{"formula": "monoclinic Cr2 Cu2 S6 Sb1", "sg": "C2/m", "case": "↑↑ spin arrangement", "xc": "HSEsol", "magnetization M [μB per atom]": 0.5}